DFT results

We ran DFT-r2SCAN on a Bi dopant on a Sn site in tetragonal SnIn2AgAu2 (P-4m2, tetragonal) (on 1 of 4 sublattice sites) and found that its mean density of states in a window of roughly ±0.4 eV centred on EF is 0.337 states/eV per atom.
When hexagonal Fe3RuY2 (P63/mmc, hexagonal) is calculated with PET-OMat-S (machine-learned potential), the bulk modulus K is 66 GPa.
When the monoclinic Ga2Si2O7 (010) surface (P21/c, monoclinic) (thickness t = 9.4 Å) is calculated with BEEF-vdW (remark: doubtful: it includes the strain energy of another functional's geometry), the E_surf is 0.97 J/m2.
When neutral antisite Pd on the Fe sublattice in a sheet of Pd2FeO6 (36-atom simulation cell) is calculated with DFT-HSE06 (remark: doubtful: the run may have ended in a false, metastable or unconverged electronic or spin state), the total magnetization of the cell is 6 μ_B and the largest atomic spin magnetic moment is 2.108 μ_B.
When neutral antisite Se on the Cl sublattice in a sheet of AsSeCl (36-atom simulation cell) is calculated with TASK (remark: doubtful), the work function φ is 6.05 eV.
We ran DFT-r2SCAN on Cl substituting for S in beta-HgS (F-43m) (12.5% Cl) and found that its computed highest occupied to lowest unoccupied eigenvalue gap is 0.000 eV.
When a Ga dopant on a Si site in cubic Ni2LiSi (Fm-3m, cubic) (on 1 of 8 sublattice sites) is calculated with DFT-r2SCAN, the mean density of states in a window of roughly ±0.4 eV centred on EF is 0.535 states/eV per atom.
We ran BEEF-vdW on tetragonal RuNb4Ta4 (I4/mmm, tetragonal) (remark: doubtful: it includes the strain energy of another functional's geometry) and found that its mixing energy relative to Ta8Ru and Nb8Ru in the I4/mmm structure is 25.93 meV/atom.
We ran DFT-PBEsol on BaPd2P4 (I4/mmm) and found that its mean density of states in a window of roughly ±0.4 eV centred on EF is 0.272 states/eV per atom.
We ran DFT-PBEsol on a neutral Ag-on-Se antisite in Ag3AsSe4 (P-43m) (32-atom cell) and found that its mean density of states in a window of roughly ±0.4 eV centred on EF is 0.391 states/eV per atom.
We ran DFT-r2SCAN on a Co dopant on a Sn site in chalcopyrite zinc tin diphosphide (I-42d, tetragonal) (on 1 of 8 sublattice sites) and found that its cell length a is 5.616 Å, its length of lattice vector c is 11.10 Å, its avg. dopant–NN distance (4 neighbors) is 2.221 Å and its relative change in volume per atom is -3.062 %.
When the trigonal TlRbS (11-20) surface (P3m1, trigonal) (thickness t = 8.6 Å) is calculated with MACE-MPA-0+D3(BJ) (machine-learned potential), the E_surf is 0.34 J/m2.